Formula; Symmetry; Case; Method; Remark; Result
Cu2SiS3; Cmc21; temperature: 600, carriers: holes, doping: 19; strained cells' stresses (r²SCAN+rVV10); -; P-wave modulus (AMSET input) 145 GPa
YCr(BO3)2; No. 148; -; r²SCAN+U; -; "phonon mean free path at 50% cumulative lattice thermal conductivity at room temperature (BTE, r2SCAN+U) 62.3 nm; four-phonon scattering fraction for heat-carrying modes at room temperature from the Boltzmann transport equation with r2SCAN+U 4.3 %"
Tm; R-3m; -; Meep, on r²SCAN; -; "wire-grid extinction ratio (ER) at λ = 365 nm 24.5 dB; wire-grid polarizer transmittance at 365 nm 67 %"
Zr2ZnAs; No. 11; -; r2SCAN meta-GGA; -; intrinsic (phonon-limited) resistivity along the easy transport direction at room temperature 14.83 micro-ohm cm
Lu2MnTiO6; No. 14; -; r²SCAN+U; -; "phonon mean free path at 50% cumulative lattice thermal conductivity at room temperature (BTE, r2SCAN+U) 12.6 nm; four-phonon scattering fraction for heat-carrying modes at room temperature from the Boltzmann transport equation with r2SCAN+U 18.0 %; fraction of bulk lattice thermal conductivity retained at a grain size of 50 nm (300 K, r2SCAN+U) 75.6 %"
LaScTeO6; No. 163; -; HSE06 hybrid DFT; -; computed band-gap energy 5.3 eV
cubic Hf3N4; -; -; HSE06 hybrid DFT; -; "N_v*K* (electrons, HSE06) 1.9; HSE06 electron effective mass along the lightest direction 0.41 m_0; HSE06 electron effective mass along the heaviest direction 0.41 m_0; smallest HSE06 direct gap between the first and second conduction bands near the band edge 0.00 eV; assured N_v*K* for electrons (HSE06) 1.9; assured electron DOS mass m_de calculated with the HSE06 hybrid functional 0.63 m_0"
Ta4CoC2; P63/mmc; -; r2SCAN meta-GGA; -; bulk modulus B_0 242 GPa
Ca5(BO3)3F; Cm; -; r²SCAN+rVV10; -; "mass density 2.94 g/cc; formation energy ΔE_cp relative to the most competing phases 13 meV atom⁻¹; cohesive energy 6.41 eV/atom"
Mg2Sn2AsP3; C2; -; r²SCANh; without LO-TO splitting; highest optical phonon frequency at Γ 362 cm^-1
Ba2CrNbO6; No. 194; -; r²SCAN+U; -; E_form -3.1 eV/atom
Li2CdGe; No. 225; -; r²SCAN+rVV10; -; "mass density 5.16 g/cc; formation energy ΔE_cp relative to the most competing phases 67 meV atom⁻¹; cohesive energy 2.41 eV/atom; total DOS at the Fermi energy 0.31 per eV per atom"
LaYMn4Si4; No. 123; double counting: fixed, bands: r2scan, kelvin: 600, wavelength: 730; r²SCAN+DMFT at 600 K with a fixed double counting, paramagnetic, from the conductivity under 0.5 eV; -; DMFT plasma frequency from the optical conductivity below 0.5 eV 3.03 eV
TaI2Cl2; Immm; -; perturbation theory (r²SCAN); -; high-frequency dielectric constant used as input to AMSET 5.3
MoSeS; P-3m1; -; AMSET without the carriers' screening of phonons (r²SCAN's bands fitted to HSE06's, with spin-orbit coupling); -; "POP share of the total electron scattering rate at 900 K (pure crystal) 45 %; ratio of the maximum n-type power factor along the best axis to the worst-axis power factor at the same carrier concentration (AMSET, 900 K) 2.1; (S²σ)_max along the best-performing axis (n-type, T = 900 K, AMSET) 119.1 μW/(cm K²); electrical conductivity at an electron concentration of 10¹⁹ cm⁻³ and 900 K (AMSET) 66 S/cm; electron mobility at n = 10¹⁹ cm⁻³ and 900 K (AMSET) 41 cm²/(V s)"
A-type Pr2O3; -; -; HSE06 hybrid DFT; 4f levels left out; computed minimum direct energy gap 5.54 eV
SrPtIn4; No. 63; (100) surface plane; r²SCAN+rVV10; -; work function φ 4.0 eV
PbSeO4; No. 14; -; r2SCAN meta-GGA; -; "modulus of elasticity in shear 24 GPa; Young's modulus of elasticity 62 GPa"
MgIn5S8; No. 166; (11-23) surface plane; r2SCAN meta-GGA; -; specific surface energy 0.3 J/m^2
SrZnB2O5; No. 5; -; r2SCAN meta-GGA; -; static dielectric constant κ 8
Mn3Sn2; Pnma; (001) surface; r2SCAN meta-GGA; -; work function φ 4.2 eV
Sc4Se3S2; No. 12; -; r2SCAN meta-GGA; -; "ρ_ph(300 K) along the best-conducting direction (r2SCAN) 47.13 micro-ohm cm; ρ_max/ρ_min over crystal directions in r2SCAN 1.32; phonon contribution to the resistivity at 77 K (Ziman formula, r2SCAN meta-GGA) 7.16 micro-ohm cm; temperature coefficient of the phonon-limited resistivity at room temperature in r2SCAN 0.371 % per K; τ_Drude (300 K, r2SCAN) 9.4 fs; r2SCAN plasma frequency 3.17 eV"
ZnTeO4; No. 60; -; r2SCAN meta-GGA; -; E_form -1.2 eV/atom
Sm6SbO12; No. 148; -; HSE06 hybrid DFT; 4f levels left out; computed minimum direct energy gap 1.69 eV